Calculated properties

compound, symmetry, theory, result
triclinic C26H28O4, P-1, r2SCAN+rVV10 shifted to the HSE06 gap, calculated onset–gap separation (E_onset − E_gap) 0.09 eV
trigonal SrRhIrO6, P312, r2SCAN shifted to the HSE06 gap, calculated onset–gap separation (E_onset − E_gap) 0.00 eV; threshold energy for direct absorption of 10 per micrometer 1.04 eV; direct absorption coefficient at 589 nm 47 per μm; limiting efficiency of a 0.5-micrometre-thick solar cell based on the direct absorption spectrum 31.6 %
triclinic CsTaSiS5, P-1, r2SCAN+rVV10 shifted to the HSE06 gap, calculated onset–gap separation (E_onset − E_gap) 0.07 eV; direct absorption coefficient at 589 nm 14 per μm
monoclinic Rb8I4Br3, C2/m, r2SCAN+rVV10 shifted to the HSE06 gap, calculated onset–gap separation (E_onset − E_gap) 0.21 eV; threshold energy for direct absorption of 10 per micrometer 0.92 eV; direct absorption coefficient at 589 nm 6.5 per μm; limiting efficiency of a 0.5-micrometre-thick solar cell based on the direct absorption spectrum 9.9 %
TiGeSe3, P-1, r2SCAN+rVV10 shifted to the HSE06 gap, calculated onset–gap separation (E_onset − E_gap) 0.04 eV; threshold energy for direct absorption of 10 per micrometer 1.52 eV; direct absorption coefficient at 589 nm 34 per μm; limiting efficiency of a 0.5-micrometre-thick solar cell based on the direct absorption spectrum 31.4 %
triclinic Tl3TiOF5, P1, r2SCAN shifted to the HSE06 gap, calculated onset–gap separation (E_onset − E_gap) 0.44 eV; limiting efficiency of a 0.5-micrometre-thick solar cell based on the direct absorption spectrum 0.0 %
trigonal Cs2PtC2, P-3m1, r2SCAN shifted to the HSE06 gap + SOC, calculated onset–gap separation (E_onset − E_gap) 0.16 eV; direct absorption coefficient at 589 nm 16 per μm
monoclinic Li3HfV2Se6, C2/m, r2SCAN shifted to the HSE06 gap, calculated onset–gap separation (E_onset − E_gap) 0.03 eV; threshold energy for direct absorption of 10 per micrometer 1.38 eV; direct absorption coefficient at 589 nm 0.64 per μm; limiting efficiency of a 0.5-micrometre-thick solar cell based on the direct absorption spectrum 27.5 %
triclinic C12H11Br2NO2, P-1, r2SCAN+rVV10 shifted to the HSE06 gap, calculated onset–gap separation (E_onset − E_gap) 0.13 eV
monoclinic Lu5Ru2O12, C2/m, r2SCAN shifted to the HSE06 gap, calculated onset–gap separation (E_onset − E_gap) 0.07 eV; threshold energy for direct absorption of 10 per micrometer 1.71 eV; direct absorption coefficient at 589 nm 5.0 per μm; limiting efficiency of a 0.5-micrometre-thick solar cell based on the direct absorption spectrum 29.2 %